Simulation summary

We ran r2SCANh on GeSeS (P2/m) (remark: doubtful: the k-points may have missed a band edge, or a crossing of bands) and found that its theoretical VBM–CBM gap is 0.4 eV. We ran PBEsol on Sn3Fe3Co2 (Pmmm) and found that its theoretical VBM–CBM gap is 0.0 eV. We ran HSE06 on Pd3Ni3Ta2Mg4 (P4/mmm) (fixed Mg4Ta2Pd3Pt3 cell) and found that its theoretical VBM–CBM gap is 0.0 eV. When SrHg5P4 (P-3m1) is calculated with HSE06, the theoretical VBM–CBM gap is 0.0 eV. We ran r2SCAN on Sr3Pb2O7 (I4/mmm) and found that its theoretical VBM–CBM gap is 0.7 eV. We ran HSEsol on palladium monoselenide (PdSe) (P6_3/mmc) and found that its theoretical VBM–CBM gap is 0.0 eV. Experiment gives PdSe (B34, P42/m) a band gap of 0.2 eV (polycrystal, thermal gap, n-type). When Si5Te6 (C2/m) is calculated with HSE06, the theoretical VBM–CBM gap is 0.0 eV. We ran PBEsol on TiCuTlS3 (P2_1/m) and found that its theoretical VBM–CBM gap is 0.2 eV.